formula	space group	functional	theoretical band gap [eV]
lutetium oxyhydroxide	No. 113	HSE06	6.50